(010) Mo₃GeSi₅ surface (space group Imm2, #44), 9.6 Å film by DFT (PBEsol) → density of states within about 0.2 eV of the Fermi level 0.533 states/eV per atom
(100) HfFeGe surface (space group I4/mmm, #139), 3.7 Å film by DFT (r2SCAN) → density of states within about 0.2 eV of the Fermi level 0.921 states/eV per atom, spin polarisation near the Fermi level -31.05 %, largest spin moment on one atom 2.273 μB
ScRhSi3 (space group Cmmm), (100) surface, 3.9 Å film by HSE12s → density of states within about 0.2 eV of the Fermi level 0.470 states/eV per atom
(101̄0) KAg₂ surface (space group P6₃/mmc, #194), 9.9 Å film by DFT (r2SCAN) → density of states within about 0.2 eV of the Fermi level 0.329 states/eV per atom
(112̄0) TaCrAlC surface (space group P6̄m2, #187), 7.4 Å film by DFT (r2SCAN) → density of states within about 0.2 eV of the Fermi level 0.394 states/eV per atom, spin polarisation near the Fermi level 31.19 %
Mn₃Fe₃Co (space group R3m, #160) by DFT (r2SCAN) (remark: not the ground state) → density of states within about 0.2 eV of the Fermi level 0.692 states/eV per atom, spin polarisation near the Fermi level -54.61 %, largest spin moment on one atom 3.694 μB
CaGa₃Al (space group I4mm, #107) by DFT (r2SCAN) → density of states within about 0.2 eV of the Fermi level 0.179 states/eV per atom
MnAgZn (space group P4/nmm, #129) by hybrid DFT (HSE06) → density of states within about 0.2 eV of the Fermi level 0.337 states/eV per atom
Hf3VSe6Te2 (space group Pm), sheet, 1 layer by HSE06+D3(BJ) → density of states within about 0.2 eV of the Fermi level 0.208 states/eV per atom, spin polarisation near the Fermi level 38.40 %, largest spin moment on one atom 1.831 μB
(111) L12-ordered CoPt₃ surface, 11.1 Å film by DFT (r2SCAN) (remark: doubtful) → density of states within about 0.2 eV of the Fermi level 0.801 states/eV per atom, spin polarisation near the Fermi level -7.52 %
NbV2W3Mo6 (space group Cmmm), (010) surface, 14.0 Å film by hybrid DFT (HSE06) → density of states within about 0.2 eV of the Fermi level 0.579 states/eV per atom
(112̄0) CaIn₂ surface (space group P6₃/mmc, #194), 4.9 Å film by DFT (PBEsol) → density of states within about 0.2 eV of the Fermi level 0.802 states/eV per atom
(100) BaPdGeSi₂ surface (space group I4mm, #107), 8.8 Å film by optPBE-vdW (remark: doubtful) → density of states within about 0.2 eV of the Fermi level 0.393 states/eV per atom
TiCo₂Se₃ (space group P2₁/m, #11), 2D sheet, 2 layers by GAM → density of states within about 0.2 eV of the Fermi level 0.721 states/eV per atom, spin polarisation near the Fermi level -81.64 %, largest spin moment on one atom 1.761 μB
Cu2Sb3 (space group R-3c) by DFT (PBEsol) → density of states within about 0.2 eV of the Fermi level 0.365 states/eV per atom
Mg4Cu2Zn (space group R-3m), (0001) surface, 7.0 Å film by hybrid DFT (HSE06) (remark: doubtful) → density of states within about 0.2 eV of the Fermi level 0.330 states/eV per atom